Simulation summary

* Ti3NbAl2N2 in P3m1: PBEsol bulk modulus 173 GPa
* ordered Hf0.5Zr0.5O2 in Cmmm, under an applied pressure of 12 GPa: revM06 calculated smallest direct gap 7.603 eV